First-principles data

compound; symmetry; case; theory; remark; result
Al2O3-covered, cation-terminated In0.5Ga0.5As(001); -; "O atom (bonded to 2 Al at 1.73 to 1.83 Å with an angle of 131°; 4.6 Å from the defect's centre; 2.7 Å into the amorphous Al2O3 from the interface) at an As vacancy (charge +3; 1.9 Å into the In0.5Ga0.5As from the interface) in a stack"; HSE06 ΔSCF; "atoms' shifts narrowly missed their lab check; one small model of the interface; the alloy is an ordered stand-in; includes a wider rearrangement of the stack; a bond of the stack has broken; not converged with the cell's size"; O 1s CLS vs. mean BE inside defect-free a-Al2O3 -0.72 eV
non-crystalline Ga-Zn oxide of metal composition Ga:Zn = 2:1; -; "O atom (neighbours Ga at 1.84 Å (which has 4 O), Ga at 1.86 Å (4 O), Ga at 2.03 Å (5 O); 2.8 Å from the defect) at interstitial H (charge -1; as H on metal; nearest metals Ga at 1.6 Å, Zn at 1.8 Å, Ga at 2.9 Å, Ga at 3.2 Å and Zn at 3.2 Å)"; DFT (r2SCAN); "such values missed their lab check; a learned potential made the glass; usually not the lowest form at this charge; includes a lasting rearrangement of the glass"; "¹⁷O NMR quadrupolar coupling parameter C_Q 4.71 MHz; asymmetry parameter η of the electric field gradient tensor 0.81"
a-SiO2 (4.1 OH/nm²); -; "reaction O-H* + MoO2Cl2 → O-MoO2Cl* + HCl at a full inhibitor layer of hexamethyldisilazane (bound by SiMe3(NHSiMe3) + H* → SiC3H9* + SiC3H11N; 2.8 per nm²), lateral cell area 1.45 nm², under 10 Pa of gas"; transition-state theory on HSE06-D3(BJ)//r²SCAN+rVV10; "not checked against measurements; one patch of a glass that a learned potential made; the slab has a lower form; with estimated vibrations"; "Arrhenius activation energy of the reaction from the adsorbed state at 400 °C 1.11 eV; log10(k/s⁻¹) from the adsorbed state at 400 °C 3.1; log10 of the reverse rate constant in s⁻¹ at 400 °C 7.6; log10 of the reaction probability at 400 °C -10.3"
the reaction MoCp(CO)2(NO)* + H* → Mo(CO)2(NO)* + CpH* on Mo(110); -; -; RPBE//rev-vdW-DF2; this method puts whole depositions too far uphill; ΔrE for separately adsorbed species 1.12 eV
C; #227; substitutional Sc on the C site at the (111) intrinsic stacking fault, charge q = -1, vs. the same site in the bulk crystal; r²SCAN (VASP); not checked against measurements; "site energy ΔE in a hexagonal (ABA) stacking environment, 0.3 Å from the central plane of the planar defect -1.000 eV; site energy ΔE in a hexagonal (ABA) stacking environment, 1.8 Å from the central plane of the planar defect 0.019 eV; site energy at 2.3 Å from the fault center (cubic stacking) -0.836 eV; site energy at 3.9 Å from the fault center (cubic stacking) 0.269 eV; site energy at 10.1 Å from the fault center (cubic stacking) 0.000 eV"
CH3CN adsorbed on Ni/Si-terminated NiSi(010) (axes b < a < c); -; -; optB88-vdW//rev-vdW-DF2; the same calculation in rev-vdW-DF2 missed its lab check; "Ead (negative = bound) -1.73 eV; formation energy taking CH4(g), NH3(g) and H2(g) as reference states 1.57 eV"
Ru(EtCp)2 adsorbed on Ru(0001) precovered with 7.5 O per nm²; -; 1.59 nm² surface supercell; r²SCAN+rVV10//rev-vdW-DF2; the same calculation in rev-vdW-DF2 missed its lab check on clean surfaces; "Ead (negative = bound) -1.63 eV; change in adsorption energy relative to the clean surface (positive = weaker binding) 0.21 eV"
amorphous InGaZnO_x (In/Ga/Zn molar ratio 1/1/4); -; "interstitial H (charge 0; as H on metal; nearest metals Zn at 1.8 Å, Zn at 2.0 Å, In at 2.4 Å, Zn at 2.6 Å and In at 3.0 Å)"; LAK on r²SCAN geometries; "not checked against measurements; a learned potential made the glass; the structure isn't a minimum in HSE06; this form is never the stable one in HSE06"; "standard deviation of the complete electron paramagnetic resonance line shape from hyperfine coupling to indium, gallium and hydrogen nuclei 12.1 mT; root-mean-square width of the entire electron spin resonance spectrum arising from indium, gallium and hydrogen hyperfine interactions (neglecting the nucleus that broadens it most) 6.8 mT; participation ratio (PR) of the spin density as a fraction of a roughly 160-atom cell 0.054"
As in place of Si at the Σ = 5 (310) symmetric tilt grain boundary (tilt axis [001]) in fluorite NiSi2; -; Γ = 1/0.92 atoms/nm²; DFT (r2SCAN); not checked against measurements; minimum segregation energy over all sites, relative to a substitutional site in bulk NiSi2 (negative if bound) -0.65 eV
CoSi; #198; random distribution of interstitial nitrogen, 12.0 defects per 100 lattice sites; DFT (PBEsol); not fully relaxed; "typical N–N nearest-neighbor distance 2.89 Å; typical nearest-neighbor distance from N to Co 1.87 Å; typical nearest-neighbor distance from N to Si 1.74 Å; typical Co–Co nearest-neighbor distance 2.62 Å; typical nearest-neighbor distance from Co to Si 2.26 Å; typical Si–Si nearest-neighbor distance 2.63 Å"
reaction Hf(cyclo[CCHCHCHCH])* → Hf* + cyclo[CCHCHCHCH]* on Hf/N-terminated HfN(100); -; -; optB88-vdW//rev-vdW-DF2; "the same calculation in rev-vdW-DF2 missed its lab check; the program warned about an electronic state; DFT didn't follow the whole path"; energy barrier for the surface reaction from the adsorbed initial state 1.86 eV
amorphous InGaZnO_x (In/Ga/Zn molar ratio 1/2/1); -; "O atom (bonded to 2 Ga and 1 Zn; 3.47 Å from the defect) at an O vacancy holding one H (charge +1; as H on metal; the missing O was bonded to 3 Ga; nearest metals Ga at 1.7 Å, Ga at 2.7 Å, Zn at 3.2 Å, Ga at 3.3 Å and Zn at 3.5 Å)"; DFT (r2SCAN); "not checked against measurements; a learned potential made the glass; without the cell's charged background, about 0.2 eV higher per unit of positive charge; with the core hole its sign may differ"; "O 1s binding energy shift in the initial-state approximation, relative to the O mean in the pristine film 0.82 eV; defect-induced initial-state shift in the O 1s binding energy of the same atom 0.33 eV"
gas-phase reaction Ir(acac)(cod) → Ir(cyclo[CH2CH2CHCHCH2CHCHCH])(acac) + H; -; acac: acetylacetonate, cod: 1,5-cyclooctadiene; a collision-limit estimate on PBE0-D3(BJ) with Lindemann falloff; not checked against measurements; log10 of the upper-bound rate coefficient in s⁻¹ (300 °C, 100 Pa N2 buffer gas) -15.8
Cu; Fm-3m; in tension along [110], other stresses relaxed; DFT (PBEsol); -; true stress at 10% tensile strain 5.06 GPa
6-atom tungsten nucleus on the clean α-Al2O3(0001) surface; -; without surface reaction; DFT (PBEsol); "the same calculation in r2SCAN+rVV10 missed its lab check; the flat form isn't level"; energy of the heaped or upright form less the flat-lying form -0.66 eV
t-ZrO2:Ba (P42/nmc) with 6.25% Ba on the cation sublattice and 3.12% charge-compensating V_O on the O sublattice; -; coherent with the (001) plane of the polar phase at -2% biaxial strain, in its own most stable orientation, one SQS supercell (Zr30Ba2O62); r²SCAN+rVV10; the tetragonal cell is distorted, and is tetragonal only on average; "effective CN of Ba 8.3; mean Ba bond length 2.650 Å; effective CN of Zr 6.5; mean Zr bond length 2.134 Å; effective CN of O 3.2; mean O bond length 2.139 Å"
amorphous InGaZnO_x (In/Ga/Zn molar ratio 2/1/1); -; "O atom (bonded to 2 In and 1 Ga; 3.91 Å from the defect) at interstitial H (charge -1; as a hydroxyl; nearest metals In at 2.6 Å, In at 2.6 Å, Ga at 2.6 Å, In at 3.0 Å and In at 3.1 Å)"; DFT (r2SCAN); "not checked against measurements; a learned potential made the glass; it may ionize in a larger cell; metals trap two of the electrons, and in HSE06 such forms are almost never as stable as charge +1; includes a lasting rearrangement of the glass; without the cell's charged background, about 0.2 eV higher per unit of positive charge; with the core hole its sign may differ"; "O 1s binding energy shift in the initial-state approximation, relative to the O mean in the pristine film -0.07 eV; defect-induced initial-state shift in the O 1s binding energy of the same atom 0.22 eV"
Si(111), with one Cl on each top Si atom; -; "etch step (*Si)SiCl3 → *SiCl + SiCl2(g) (SiCl2 leaving; once the site has reacted with 2 HCl), 1.15 nm² cell"; HSE06-D3(BJ)//r²SCAN+rVV10 with a CCSD(T) cluster correction; "not checked against measurements; includes the strain of a crowded layer"; ΔE_rxn before desorption of the products 0.00 eV
interstitial O in the subsurface of Si-terminated PtSi(011); -; axes b < a < c, the most weakly bound atom of an adsorbed layer of 10.1 O atoms/nm² (8 per cell), with the others left on the surface, most stable site up to 2.37 Å deep; rev-vdW-DF2; "a host atom moved far off its site; metastable, as a structure with a displaced host atom lies over 1 eV lower"; "lowest of the three O normal-mode frequencies in a rigid host 311 cm^-1; second lowest of the three O normal-mode frequencies in a rigid host 493 cm^-1; ν_max(O) (highest of 3 modes, fixed host) 604 cm^-1"
VO3; C2/m; -; RPBE//rev-vdW-DF2; "not checked against measurements; has imaginary modes; open d shells are described poorly without a U"; ΔfH at T = 298 K, harmonic, referenced to V(s) + O2(g) at p(O2) = 1 bar -1.838 eV per atom
oxidation by H2O2 in water of the Si–Ge bond in SiGe under native oxide (modeled as a Si(OSiH3)(GeH3)2-GeH3 cluster); -; stepwise oxidation mechanism, 3 additional explicit waters, etchant concentration 1 mol/L; ωB97M-V/C-PCM//B3LYP-D4; "this method missed its lab check; the change with temperature is unreliable; ωB97M-V's barriers for Ge and SiGe are far above those from measured etch rates"; log₁₀(k_TST/s⁻¹) per bond (80 °C, [etchant] = 1 M) -4.9
gaseous WOBr4⁻; -; doublet, anion of: tetrabromooxotungsten; ωB97X-D3(BJ); -; "zero-point vibrational energy 0.183 eV; lowest harmonic vibrational frequency 27 cm^-1; ω_max (harmonic) 1086 cm^-1"
SiH3Cl* on Si-terminated tetragonal MoSi2(112) with O* preadsorbed at 12.1 nm⁻²; -; 1.24 nm² surface supercell; r²SCAN+rVV10//rev-vdW-DF2; "the same calculation in rev-vdW-DF2 missed its lab check on clean surfaces; the surface itself rearranges; the layer has a lower arrangement that the search missed; may include a further rebuilding of the surface; it binds differently on the clean surface"; change in adsorption energy relative to the clean surface (positive = weaker binding) -0.23 eV
amorphous In-Ga-Zn oxide (In:Ga:Zn = 2:2:1); -; 14 Zn atoms, defect-free, quenched sample 2; r²SCAN with semicore states; "such values missed their lab check; a learned potential made the glass"; "mean absolute ⁶⁷Zn quadrupolar coupling constant C_Q over all sites 20.3 MHz; mean absolute ⁶⁷Zn C_Q of the 11 ZnO4 sites 22.1 MHz; mean absolute ⁶⁷Zn C_Q of the 3 ZnO5 sites 13.7 MHz"